{"formula": "amorphous TiO₂ surface with an OH density of 4.1 nm⁻²", "case": "reaction O-H* + Ru(PhEt)(Et-chd) → O-Ru(Et-chd)(PhEt·H)* (Ru(PhEt)(Et-chd) = (1-ethyl-1,4-cyclohexadiene)(ethylbenzene)ruthenium), 1.46 nm² cell", "xc": "r2SCAN+rVV10", "remark": "one patch of a glass that a learned potential made", "interatomic distance across the newly formed H–C bond in the relaxed product [angstrom]": 1.09, "interatomic distance across the newly formed Ru–O bond in the relaxed product [angstrom]": 2.09}
{"formula": "gaseous Y(SiH3)3⁻", "case": "doublet, anion of: tris(silyl)yttrium", "xc": "ωB97X-D3(BJ)", "Hirshfeld charge q(Y) [e]": 0.23, "Hirshfeld charge on each silyl ligand [e]": -0.41, "integrated spin density on the Y atom (Hirshfeld partitioning)": 0.88, "Hirshfeld spin population on each silyl ligand": 0.04}
{"formula": "[Ca(C₂H₄NO₂)(H₂O)₅]⁺ in aqueous solution", "case": "pentagonal bipyramidal, singlet, ligand bound by 2 carboxyl O; ligand, in any protonation state: glycinate", "xc": "B3LYP-D4/C-PCM with no outer waters", "highest harmonic vibrational frequency [cm-1]": 3857}
{"formula": "N on O's site in amorphous In-Ga-Zn oxide (In:Ga:Zn = 1:1:2)", "case": "at an O site originally bonded to Ga at 1.84 Å, Ga at 1.88 Å, Zn at 1.97 Å", "xc": "HSE06", "remark": "a learned potential made the glass; not checked against measurements, and a related check on crystals missed; a single hole may be bound too weakly; one site in one model; includes a lasting rearrangement of the glass", "effective correlation energy U_eff [eV]": -0.16}